Simulation summary

crystal, symmetry, method, result
FrCmTe4, P4/nbm, r2SCAN+rVV10, mean net atomic charge of Fr from Bader analysis 0.78 e; Bader partial charge averaged over Cm sites 1.61 e; mean net atomic charge of Te from Bader analysis -0.60 e
Sr2Pd3O8, R-3m, r2SCAN, mean net atomic charge of Sr from Bader analysis 1.63 e; mean net atomic charge of Pd from Bader analysis 1.48 e; mean net atomic charge of O from Bader analysis -0.96 e
CaNiAl9, P6_3/mmc, r2SCAN, mean net atomic charge of Ca from Bader analysis 1.37 e; mean net atomic charge of Ni from Bader analysis -4.35 e; mean net atomic charge of Al from Bader analysis 0.33 e
Cs3NaAu2As2, Pm, r2SCAN+rVV10, mean net atomic charge of Cs from Bader analysis 0.70 e; mean net atomic charge of Na from Bader analysis 0.81 e; mean net atomic charge of Au from Bader analysis -0.54 e; mean net atomic charge of As from Bader analysis -0.91 e
Cu2AgAu, P4/mmm, r2SCAN, mean net atomic charge of Cu from Bader analysis 0.25 e; mean net atomic charge of Ag from Bader analysis 0.01 e; mean net atomic charge of Au from Bader analysis -0.50 e
NaScNb(PO4)3, R3c, r2SCAN, mean net atomic charge of Na from Bader analysis 0.91 e; mean net atomic charge of Sc from Bader analysis 2.23 e; mean net atomic charge of Nb from Bader analysis 3.00 e; mean net atomic charge of P from Bader analysis 3.91 e; mean net atomic charge of O from Bader analysis -1.49 e
RbHI, C2/m, r2SCAN+rVV10, mean net atomic charge of Rb from Bader analysis 0.84 e; mean net atomic charge of H from Bader analysis -0.02 e; mean net atomic charge of I from Bader analysis -0.82 e
La3AuGa2, P4/mmm, r2SCAN, mean net atomic charge of La from Bader analysis 1.29 e; mean net atomic charge of Au from Bader analysis -1.40 e; mean net atomic charge of Ga from Bader analysis -1.24 e
cubic CsPbF3, Pm-3m, r2SCAN, mean net atomic charge of Cs from Bader analysis 0.92 e; mean net atomic charge of Pb from Bader analysis 1.58 e; mean net atomic charge of F from Bader analysis -0.83 e
EuCu4Ga, Cmmm, r2SCAN, mean net atomic charge of Eu from Bader analysis 1.32 e; mean net atomic charge of Cu from Bader analysis -0.30 e; mean net atomic charge of Ga from Bader analysis -0.14 e
AgPd(SO4)2, C2/m, r2SCAN, mean net atomic charge of Ag from Bader analysis 0.89 e; mean net atomic charge of Pd from Bader analysis 1.42 e; mean net atomic charge of S from Bader analysis 4.03 e; mean net atomic charge of O from Bader analysis -1.30 e
TaVRu, I4mm, r2SCAN, mean net atomic charge of Ta from Bader analysis 0.54 e; mean net atomic charge of V from Bader analysis 0.71 e; mean net atomic charge of Ru from Bader analysis -1.25 e
Ca3Cu2O4Cl2, I4/mmm, r2SCAN+U, mean net atomic charge of Ca from Bader analysis 1.59 e; mean net atomic charge of Cu from Bader analysis 1.06 e; mean net atomic charge of O from Bader analysis -1.32 e; mean net atomic charge of Cl from Bader analysis -0.82 e
NaCl-type scandium antimonide, -, r2SCAN+rVV10, mean net atomic charge of Sc from Bader analysis 1.58 e; mean net atomic charge of Sb from Bader analysis -1.58 e
Li3V2O2(PO4)2, P-1, r2SCAN+U, mean net atomic charge of Li from Bader analysis 0.90 e; mean net atomic charge of V from Bader analysis 2.14 e; mean net atomic charge of P from Bader analysis 3.89 e; mean net atomic charge of O from Bader analysis -1.48 e
Cs2Y2ZrS6, C2/m, r2SCAN+rVV10, mean net atomic charge of Cs from Bader analysis 0.82 e; mean net atomic charge of Y from Bader analysis 2.03 e; mean net atomic charge of Zr from Bader analysis 2.24 e; mean net atomic charge of S from Bader analysis -1.32 e
Sr6PdZn5, Cmmm, r2SCAN, mean net atomic charge of Sr from Bader analysis 1.24 e; mean net atomic charge of Pd from Bader analysis -1.63 e; mean net atomic charge of Zn from Bader analysis -1.16 e
CoCrI6, C2/c, r2SCAN+U+rVV10, mean net atomic charge of Co from Bader analysis 0.89 e; mean net atomic charge of Cr from Bader analysis 1.24 e; mean net atomic charge of I from Bader analysis -0.36 e
PdCu2Ag, Cmmm, r2SCAN, mean net atomic charge of Pd from Bader analysis -0.33 e; mean net atomic charge of Cu from Bader analysis 0.19 e; mean net atomic charge of Ag from Bader analysis -0.04 e
Ti4Sn2BN, P-3m1, r2SCAN, mean net atomic charge of Ti from Bader analysis 1.42 e; mean net atomic charge of Sn from Bader analysis -0.88 e; mean net atomic charge of B from Bader analysis -1.96 e; mean net atomic charge of N from Bader analysis -1.96 e
Ti3NiPt2, Cmmm, r2SCAN, mean net atomic charge of Ti from Bader analysis 1.33 e; mean net atomic charge of Ni from Bader analysis -0.73 e; mean net atomic charge of Pt from Bader analysis -1.63 e
V4Mo2Ge3C3, C2/c, r2SCAN, mean net atomic charge of V from Bader analysis 1.28 e; mean net atomic charge of Mo from Bader analysis 0.97 e; mean net atomic charge of Ge from Bader analysis -0.69 e; mean net atomic charge of C from Bader analysis -1.67 e
YHf3, P63/mmc, r2SCAN, mean net atomic charge of Y from Bader analysis 1.20 e; mean net atomic charge of Hf from Bader analysis -0.40 e
La4GaBiN, Cmcm, r2SCAN+rVV10, mean net atomic charge of La from Bader analysis 1.36 e; mean net atomic charge of Ga from Bader analysis -1.91 e; mean net atomic charge of Bi from Bader analysis -1.76 e; mean net atomic charge of N from Bader analysis -1.78 e